CsSbTe2 (space group R-3m, rhombohedral)
functional: the study of doping limits (r2SCAN+rVV10, against HSE06's band edges)
n-type pinning energy below the CBM: 0.42 eV
lowest Fermi level attainable by p-type doping, referenced to the VBM: 0.44 eV

aluminium tantalate (AlTaO4) (space group Pbcn, orthorhombic)
functional: DFT (r2SCAN)
effective static dielectric constant seen by a point charge: 30.9

Sc2GeTe4 (space group Imma, orthorhombic)
functional: r2SCAN+rVV10
average surface energy γ_avg of the Wulff particle: 0.47 J/m^2
fraction of the Wulff shape covered by the predominant {hkl} family: 47 %
flatness of the crystal's equilibrium form: 1.22
elongation of the Wulff polyhedron: 1.01
equilibrium morphology sphericity: 0.901
formation energy of a 5-nanometer particle: -0.872 eV per atom

Rb2SbBr5 (space group Pnma, orthorhombic), (101)-oriented surface
functional: r2SCAN+rVV10
IP: 5.77 eV